r2SCAN run on Hf2TiSb [I-4, #82], spin-restricted finished: volume = 21.0 Å³/atom